Q: What does SCAN give for ZnCaP [C2/m]?
A: The hole mass (harmonic mean over directions) is 0.908 m_e.

Q: What does AK13 give for wurtzite aluminium nitride [P6_3mc]?
A: The hole mass (harmonic mean over directions) is 0.807 m_e.

Q: What does r2SCAN give for Sr2Li2BiSbTe6 [Pm] (1 + 1 superlattice) (remark: doubtful)?
A: The hole mass (harmonic mean over directions) is 0.662 m_e.

Task: estimate the PBEsol result for magnesium metastannate (MgSnO3) [Cmcm] (remark: doubtful).
Answer: hole mass (harmonic mean over directions) 2.146 m_e

Q: What does PBEsol give for GaAlSc2N4 [Pm] (3 + 3 superlattice) (remark: doubtful)?
A: The hole mass (harmonic mean over directions) is 1.560 m_e.

Task: estimate the PBEsol result for BaSrO4 [P-1] (2 + 2 superlattice) (remark: doubtful).
Answer: hole mass (harmonic mean over directions) 3.955 m_e

Q: What does HSE06 give for GaAlMgSe4 [P222] (1 + 1 superlattice) (remark: doubtful)?
A: The hole mass (harmonic mean over directions) is 1.200 m_e.

Task: estimate the GLLB-SC result for BiMg2Ba2SbH2 [P2_1/m] (2 + 2 superlattice).
Answer: hole mass (harmonic mean over directions) 0.445 m_e

Task: estimate the r2SCAN result for O1-nickel(IV) oxide [P-3m1] (remark: doubtful).
Answer: hole mass (harmonic mean over directions) 3.354 m_e

Q: What does TPSS give for delafossite copper(I) gallium oxide (remark: doubtful)?
A: The hole mass (harmonic mean over directions) is 1.847 m_e.

Task: estimate the PBEsol result for 3C-SiC [F-43m].
Answer: hole mass (harmonic mean over directions) 0.492 m_e
In the lab, it shows a hole mass of 0.45 m_e (3C).

Task: estimate the BLYP result for GaAlRe2Si2 [P4mm] (1 + 1 superlattice) (remark: doubtful).
Answer: hole mass (harmonic mean over directions) 0.289 m_e

Task: estimate the AM05 result for GaAlCu2O4 [P2/m] (1 + 1 superlattice) (remark: doubtful).
Answer: hole mass (harmonic mean over directions) 1.155 m_e

Q: What does vdW-DF-cx give for RbKBa2P2 [P-4m2] (1 + 1 superlattice)?
A: The hole mass (harmonic mean over directions) is 1.169 m_e.

Task: estimate the r2SCAN result for β-cristobalite-type GeO2 [I-42d] (remark: doubtful: two programs disagree under PBEsol).
Answer: hole mass (harmonic mean over directions) 2.775 m_e

Q: What does HSE06 give for ZnSiSbAs [Pc] (2 + 2 superlattice) (remark: doubtful)?
A: The hole mass (harmonic mean over directions) is 0.344 m_e.